First-principles data

SG4 gives Cd2Mg3Se5 (I-4m2) (remark: doubtful: it includes the strain energy of another functional's geometry) a formation energy of -0.89 eV/atom. DFT (LDA) gives YIr3Si2 (P6/mmm) (remark: without LO-TO splitting) a highest zone-center phonon frequency of 483 cm-1. DFT-r2SCAN predicts that Ni3Pd (Imm2) has a density of states within about 0.2 eV of the Fermi level of 1.161 states/eV per atom, a mean Fermi velocity of 2.561 10⁵ m/s, a spin polarisation near the Fermi level of -76.26 % and a largest spin moment on one atom of 0.813 μB. sX-LDA predicts that Ga2InBP4 (Imm2) (remark: doubtful: it includes the strain energy of another functional's geometry) has an energy relative to the Amm2 order of -24.67 meV/atom. PBEsol+DMFT predicts that RuSe4 (C2/m) has a largest lasting moment of a d shell in the paramagnet of 0.043 μB, a largest instantaneous moment of a d shell of 1.368 μB and a mass enhancement of the quasiparticles of 1.064. DFT-PBEsol gives NiCsF3 (Pm-3m) (remark: not the ground state) a net magnetic moment of 0.40 μB/atom. In the lab, NiCsF3 (phase not stated) shows a saturation moment per atom of 0.12 μB (4.2 K, not the form ordering near 2.7 K). DFT-HSE06 predicts that ordered Hf0.5Zr0.5SiC2 (P3m1) ((0001) biaxial strain, ε = +1.5%) has an onset of strong absorption (10 per μm) of 1.671 eV, a reflectance at 589 nm of 35.61 %, a refractive index at 589 nm of 3.353, an extinction coefficient at 589 nm of 1.371, a refractive index at 193 nm of 2.733 and an extinction coefficient at 193 nm of 2.140. PET-OMat-S (machine-learned potential) predicts that AlAuAg (Cmmm) has a volume of 16.7 Å³/atom.